## Y3CoO6 (Cmc21)
r2SCAN results
minimum optical phonon frequency at q = 0: 95 cm⁻¹